Simulation summary

Crystal & Symmetry & Functional & Result \\
\hline
TiFe$_{4}$In & F$\bar{4}$3m, #216 & r2SCAN meta-GGA & elastic constant C$_{11}$ 212 GPa; elastic constant C$_{12}$ 79.7 GPa; elastic constant C$_{44}$ 93.8 GPa \\
Rb2TeOF4 & Cmcm & r2SCAN meta-GGA & hole effective mass along [001] 19 m_e; a-axis hole effective mass 20 m_e; m$_{h}$* (∥ b) 49 m_e \\